Computed values

Formula	Symmetry	Functional	Hole mobility perpendicular to the c axis at 300 K [cm2/V·s]	μ$_{h}$ (∥ c, 300 K) [cm2/V·s]	Average hole mobility in the strained plane at 300 K [cm2/V·s]	Hole drift mobility perpendicular to the plane of strain (T = 300 K) [cm2/V·s]
SrGaGeH	P3m1	PBEsol on HSE06 bands with spin–orbit coupling	429.5	214.0	429.5	214.0